{"formula": "YPdHg", "sg": "P-62m", "xc": "PET-MAD-S 1.6 (machine-learned potential)", "elastic stiffness coefficient c44 [GPa]": 39.43, "Poisson's ratio (Voigt–Reuss–Hill average)": 0.352, "longitudinal sound speed in the polycrystalline material [km/s]": 3.482, "shear sound speed (polycrystalline) [km/s]": 1.665, "elastic Debye temperature θ_D [K]": 200.7}
{"formula": "Mn2Au3Al", "sg": "No. 99", "xc": "PET-OMat-S (machine-learned potential)", "elastic stiffness coefficient c44 [GPa]": 44.44, "Poisson's ratio (Voigt–Reuss–Hill average)": 0.408}